DFT results

We ran PBEsol on the cubic rubidium borohydride(001) surface in F-43m, cubic (17.4 Å thick film) and found that its electron affinity χ is 0.76 eV.
We ran rVV10 on a slab model of the (101) surface of RbInTe₂ (ca. 8 Å thick) and found that its electron affinity χ is 3.37 eV.
When an atomically thin sheet of Hf₂SnS₆ in C2/m, monoclinic (1L) is calculated with r²SCAN+D3(BJ), the electron affinity χ is 5.44 eV.
When the ordered Na₀.₅Li₀.₅Cl(110) surface in P4/mmm, tetragonal (5.4 Å thick film) is calculated with PBE, the electron affinity χ is 1.53 eV.